| Formula | Space group | Method | Remark | Softest optical mode frequency at q = 0 (negative if unstable) [cm⁻¹] |
|---|---|---|---|---|
| ordered AlP0.75As0.25 | R-3m | SevenNet-0 (machine-learned potential) | - | 102.4 |
| ordered Ge0.75Si0.25 | P-4m2 | r²SCAN | - | 95.27 |
| Nb5P7Ta2 | C2/m | MACE-MPA-0 (machine-learned potential) | - | -107.8 |
| AlAsPSb | R3m | PET-OMat-S (machine-learned potential) | - | 52.84 |
| Al2CuIr | P4/mmm | PET-MAD-S 1.6 (machine-learned potential) | - | 118.2 |
| orthorhombic BaO3Ti | - | GGA-PBEsol | doubtful | -73.34 |
| ordered Mg0.5Zn0.5SiO3 | R3 | r²SCAN | - | 158.2 |
| ordered Sn0.125Si0.875 | Amm2 | PET-OMat-S (machine-learned potential) | - | 59.11 |